Computed values

- F/AlN(0001) at θ = 0.75 F per surface Al, C atom (bonded to 3 H, and to Al of the surface) of intact adsorbed InMe3, surface coverage 1.00 nm⁻²: PBEsol ΔSCF on r²SCAN+rVV10 geometries (remark: its lab check passed, but had no case like this; the slab has an unscreened polarization field; partly dissociated, with a bond stretched by over 18%; the slab's own field lowers the top's lines by roughly 0.55 eV against the substrate's; at best metastable, as a reacted form is lower; a bond of the surface opens) core-level C 1s binding energy (from the vacuum level of the adsorbate-free surface, calibrated to one measured line) 289.46 eV
- clean m-HfO2(-111), C atom (in C9H17N2Zr; bonded to 3 H and N; 1.6 Å above the adsorbate-free surface's top heavy atom) of the adsorbed product of the step ZrCp(NMe2)3 → Zr(C5H5)(NMe2)2* + NMe2*, surface coverage 0.76 nm⁻²: HSE06 ΔSCF on r²SCAN+rVV10 geometries (remark: its lab check passed, but had no case like this; the product may have lower forms) core-level C 1s binding energy (from the vacuum level of the adsorbate-free surface, calibrated to one measured line) 291.12 eV
- hydroxylated m-ZrO2(-111) at a bridging OH coverage of 4.5 nm⁻², C atom (bonded to 3 H and C; one of 3 alike) of intact adsorbed tBuCOOH, surface coverage 0.75 nm⁻²: PBEsol ΔSCF on r²SCAN+rVV10 geometries (remark: its lab check passed, but had no case like this; at best metastable, as a reacted form is lower) core-level C 1s binding energy (from the vacuum level of the adsorbate-free surface, calibrated to one measured line) 290.12 eV
- α-cristobalite SiO2(101) slab terminated by 2.4 Me3SiO and 2.4 OH groups per nm² of surface, surface C atom (bonded to 3 H, and to Si of the adsorbate; 2.0 Å below the adsorbate-free surface's top heavy atom) beside reacted SiF2 (turned into CH3F2Si (with CH3 from the slab, on Si)), surface coverage 0.61 nm⁻²: HSE06 ΔSCF on r²SCAN+rVV10 geometries (remark: its lab check passed, but had no case like this; one of several forms of this termination; other products may be lower) core-level C 1s binding energy (from the vacuum level of the adsorbate-free surface, calibrated to one measured line) 289.02 eV